DFT-LDA gives parallel-stacked bilayer MoS$_2$ along the AbA BcB → AbA CaC sliding path (under -1% biaxial strain, stacking listed bottom to top, anions in uppercase) (remark: not checked against measurements) a 2D elastic stiffness constant C$_{11}$ of the monolayer of 157.6 N/m and a 2D elastic stiffness constant C$_{12}$ of the monolayer of 35.3 N/m.

r2SCAN+rVV10 gives a stack of two antiparallel HfSe$_2$ monolayers slipping from the AbC AcB to the AbC BaC stacking sequence (out-of-plane pressure of 2 GPa, stacking labeled bottom to top, anions in uppercase) (remark: not checked against measurements) a 2D elastic stiffness constant C$_{11}$ of the monolayer of 78.9 N/m and a 2D elastic stiffness constant C$_{12}$ of the monolayer of 14.5 N/m.